BKO2 [R-3c] by r2SCAN → band gap temperature coefficient near 300 K at fixed lattice (r2SCAN phonons) -1.052 meV/K
HfMgO3 [R3c] by r2SCAN → band gap temperature coefficient near 300 K at fixed lattice (r2SCAN phonons) -0.954 meV/K
zircon-type CaCrO4 by r2SCAN → band gap temperature coefficient near 300 K at fixed lattice (r2SCAN phonons) -0.734 meV/K
zinc-blende FLi [F-43m] by r2SCAN → band gap temperature coefficient near 300 K at fixed lattice (r2SCAN phonons) -1.396 meV/K
CaO3Se [P2_1/c] by r2SCAN → band gap temperature coefficient near 300 K at fixed lattice (r2SCAN phonons) -1.317 meV/K
luzonite Ga0.75Al0.25As [P-43m] by r2SCAN → band gap temperature coefficient near 300 K at fixed lattice (r2SCAN phonons) -0.288 meV/K
c-BP by r2SCAN → band gap temperature coefficient near 300 K at fixed lattice (r2SCAN phonons) -0.137 meV/K
rock-salt SrO [Fm-3m] by r2SCAN → band gap temperature coefficient near 300 K at fixed lattice (r2SCAN phonons) -0.390 meV/K